tetragonal Rb3Mn2Cl7 [I4/mmm, tetragonal] was studied in r²SCAN+U+rVV10 fit to orders, where its spin-wave bandwidth from exchange constants fitted to magnetic orderings equals 13 meV, its Weiss constant from a fit to ordered spin states equals -153 K and its spin-wave speed c from a spin model fitted to the energies of magnetic orderings equals 6.6 km s⁻¹.

tetragonal KTi2F7 [I4/mmm, tetragonal] was studied in r²SCAN, where its magnetic moment equals 0.00 μ_B/atom.

Within r²SCAN+U, tetragonal RbTiF4 [P4/mmm, tetragonal] is found to have an average volume per atom of 17.1 Å^3/atom.

Within r²SCAN+rVV10, monoclinic CsNbI6 [C2/c, monoclinic] is found to have a calculated E_g of 0.74 eV.

hexagonal K3P [P6_3cm, hexagonal] was studied in LAK, where its ΔE_f equals -0.35 eV/atom.

monoclinic Co2O(SO4) [C2/m, monoclinic] was studied in r²SCAN, where its ΔE_f equals -1.27 eV/atom.

Within G0W0 with the Bethe-Salpeter equation (from r²SCAN), tetragonal NaLi2TaTe4 [P-42m, tetragonal] is found to have a G0W0-BSE energy of the first direct exciton of 2.46 eV and a binding energy E_b of the lowest singlet exciton (G₀W₀ bands) of 1.16 eV.

orthorhombic Cs2Mn3FeSb4 [Cmme, orthorhombic] was studied in r²SCAN, where its magnetic moment equals 0.00 μ_B/atom.